{"formula": "trigonal Ba2Sb2Sr (10-10)", "sg": "P-3m1", "case": "9.9 Å thick film", "xc": "SevenNet-0 (machine-learned potential)", "surface energy [J/m^2]": 0.48}
{"formula": "Sc8Sn3Bi", "sg": "I4mm", "xc": "MACE-MPA-0 (machine-learned potential)", "polycrystalline transverse sound velocity [km s⁻¹]": 2.547, "Debye temperature (elastic) [K]": 291.0}
{"formula": "cubic Cu4PtTa", "sg": "F-43m", "xc": "hybrid DFT (HSE06)", "electronic DOS in a window of about ±0.4 eV centered on the Fermi energy [states/eV per atom]": 0.338}
{"formula": "ZnMn3O7", "sg": "R-3", "case": "neutral O vacancy (next to 3 Mn), 44-atom cell, from the pure elements", "xc": "DFT (PBEsol)", "remark": "not the ground state", "energy of formation [eV]": 3.64}